DFT results

* Ga3BAs4 (P-43m): TPSS energy relative to the composition-weighted average of GaAs and BAs in their F-43m forms 112.5 meV per atom
* GaBAs2 (P-4m2): TPSS (remark: doubtful: the cell and its end members may not have kept one structure) energy relative to the composition-weighted average of GaAs and BAs in their F-43m forms 186.6 meV per atom